Compound & Symmetry & System & experiment & Functional & Remark & Result \\
\hline
VSiC2 & P63mc & on the lattice of TaSiC2 & - & PBEsol & - & electronic density of states near the Fermi level (within about 0.2 eV) 0.587 states/eV per atom \\
Ba2TaRuO6 & P4/mmm & - & - & LDA & - & electronic density of states near the Fermi level (within about 0.2 eV) 0.435 states/eV per atom; spin polarisation in the vicinity of the Fermi level -5.16 %; maximum atom-resolved spin moment 0.219 Bohr magnetons \\
TiPbS2Se2 & #156 & lattice fixed to that of TiSnS2Se2 & - & rev-vdW-DF2 & - & electronic density of states near the Fermi level (within about 0.2 eV) 0.348 states/eV per atom \\
AuAgIn & P63/mmc & - & - & revPBE & - & electronic density of states near the Fermi level (within about 0.2 eV) 0.217 states/eV per atom \\
Pt2CdZn & #123 & - & - & r2SCAN & - & electronic density of states near the Fermi level (within about 0.2 eV) 0.218 states/eV per atom; mean Fermi velocity ⟨vF⟩ 11.06 10⁵ m/s \\
V3GeN & #63 & - & - & LDA & - & electronic density of states near the Fermi level (within about 0.2 eV) 0.777 states/eV per atom \\
SrPt2As2 & #129 & ε_[100] = +0.75%, uniaxial & - & PBEsol & doubtful: the k-mesh, or the interpolation on it, may be too coarse & electronic density of states near the Fermi level (within about 0.2 eV) 0.618 states/eV per atom \\
MnCuGa2 & P4/mmm & - & - & MS2 & - & electronic density of states near the Fermi level (within about 0.2 eV) 0.338 states/eV per atom; mean Fermi velocity ⟨vF⟩ 5.800 10⁵ m/s; spin polarisation in the vicinity of the Fermi level 21.40 %; maximum atom-resolved spin moment 2.481 Bohr magnetons \\
B2 CoFe & - & - & ordered moment 2.9 μB (for Fe) & r2SCAN & - & electronic density of states near the Fermi level (within about 0.2 eV) 0.374 states/eV per atom; mean Fermi velocity ⟨vF⟩ 6.287 10⁵ m/s; spin polarisation in the vicinity of the Fermi level -31.66 %; maximum atom-resolved spin moment 2.996 Bohr magnetons \\
copper(II) oxide & #131 & - & - & PBEsol & - & electronic density of states near the Fermi level (within about 0.2 eV) 0.552 states/eV per atom; mean Fermi velocity ⟨vF⟩ 3.010 10⁵ m/s \\
Mo3RuNi2Si3 & #156 & - & - & LAK & - & electronic density of states near the Fermi level (within about 0.2 eV) 0.209 states/eV per atom \\
TaNb2C3 & #71 & -2% biaxial strain parallel to (001) & - & r2SCAN & - & electronic density of states near the Fermi level (within about 0.2 eV) 0.312 states/eV per atom; ΔE vs. the undeformed cell 19.44 meV atom⁻¹; mean biaxial stress (tension positive) -14.24 GPa \\
MgCuSSe & #156 & - & - & PBE & - & electronic density of states near the Fermi level (within about 0.2 eV) 0.565 states/eV per atom; mean Fermi velocity ⟨vF⟩ 3.307 10⁵ m/s \\
W2GeSi3 & Cm & -3.6% biaxial strain in the (001) plane & - & PBE & - & electronic density of states near the Fermi level (within about 0.2 eV) 0.142 states/eV per atom; ΔE vs. the undeformed cell 60.57 meV atom⁻¹; mean biaxial stress (tension positive) -20.01 GPa \\
CrWCN & R3m & - & - & WC & - & electronic density of states near the Fermi level (within about 0.2 eV) 0.265 states/eV per atom; mean Fermi velocity ⟨vF⟩ 3.940 10⁵ m/s; spin polarisation in the vicinity of the Fermi level -73.20 %; maximum atom-resolved spin moment 1.229 Bohr magnetons \\
FePtMn2 & F-43m & - & - & rSCAN & - & electronic density of states near the Fermi level (within about 0.2 eV) 0.760 states/eV per atom; mean Fermi velocity ⟨vF⟩ 3.720 10⁵ m/s; spin polarisation in the vicinity of the Fermi level -63.61 %; maximum atom-resolved spin moment 3.648 Bohr magnetons \\
CrMoN2 & #194 & +2.4% biaxial strain parallel to (0001) & - & PBE & - & electronic density of states near the Fermi level (within about 0.2 eV) 0.682 states/eV per atom; ΔE vs. the undeformed cell 21.70 meV atom⁻¹; mean biaxial stress (tension positive) 14.59 GPa \\
CdGeNSb & P3m1 & on the lattice of CdTiNSb & - & PBE & doubtful & electronic density of states near the Fermi level (within about 0.2 eV) 0.052 states/eV per atom \\
MoSiC2 & R3m & +2.4% biaxial strain in the (10-10) plane & - & LDA & - & electronic density of states near the Fermi level (within about 0.2 eV) 0.424 states/eV per atom; mean Fermi velocity ⟨vF⟩ 2.908 10⁵ m/s \\
LaIr3Si2 & #191 & - & - & PBE & - & electronic density of states near the Fermi level (within about 0.2 eV) 0.314 states/eV per atom \\
ZrTaWSi6 & #3 & - & - & r2SCAN & - & electronic density of states near the Fermi level (within about 0.2 eV) 0.287 states/eV per atom \\
GeMoS2Se2 & #8 & lattice fixed to that of SnMoS2Se2 & - & rev-vdW-DF2 & - & electronic density of states near the Fermi level (within about 0.2 eV) 0.442 states/eV per atom \\
gamma′-TaCo3 & - & - & - & PBEsol & - & electronic density of states near the Fermi level (within about 0.2 eV) 1.019 states/eV per atom; mean Fermi velocity ⟨vF⟩ 2.483 10⁵ m/s \\
AgNiCu2 & #166 & lattice fixed to that of CoNiCu2 & - & PBE & - & electronic density of states near the Fermi level (within about 0.2 eV) 0.461 states/eV per atom; mean Fermi velocity ⟨vF⟩ 5.999 10⁵ m/s \\
HfTaC2 & #166 & - & - & rSCAN & - & electronic density of states near the Fermi level (within about 0.2 eV) 0.274 states/eV per atom; mean Fermi velocity ⟨vF⟩ 7.800 10⁵ m/s \\
TaRuIrCo & #47 & - & - & LDA & - & electronic density of states near the Fermi level (within about 0.2 eV) 0.866 states/eV per atom; mean Fermi velocity ⟨vF⟩ 3.862 10⁵ m/s \\
SnVS2Se2 & - & 2D sheet & - & PBEsol & - & electronic density of states near the Fermi level (within about 0.2 eV) 0.379 states/eV per atom; spin polarisation in the vicinity of the Fermi level 28.37 %; maximum atom-resolved spin moment 0.494 Bohr magnetons \\
Pd3NiGe2Si2 & #6 & -1% biaxial strain parallel to (001) & - & PBEsol & - & electronic density of states near the Fermi level (within about 0.2 eV) 0.279 states/eV per atom; ΔE vs. the undeformed cell 2.141 meV atom⁻¹; mean biaxial stress (tension positive) -2.257 GPa \\
Mn3IrN & #221 & -0.5% biaxial strain parallel to (001) & - & PBE & doubtful & electronic density of states near the Fermi level (within about 0.2 eV) 1.308 states/eV per atom; ΔE vs. the undeformed cell 0.648 meV atom⁻¹; mean biaxial stress (tension positive) -2.754 GPa \\
PbZnSeTe & #69 & at 2 GPa & - & revPBE & - & electronic density of states near the Fermi level (within about 0.2 eV) 0.513 states/eV per atom \\
Sn4GeSi3 & #160 & - & - & PBE & - & electronic density of states near the Fermi level (within about 0.2 eV) 0.172 states/eV per atom \\
LiSbS2 & #47 & at 8 GPa & - & PBE+D3(BJ)+SOC & - & electronic density of states near the Fermi level (within about 0.2 eV) 0.326 states/eV per atom; mean Fermi velocity ⟨vF⟩ 5.451 10⁵ m/s \\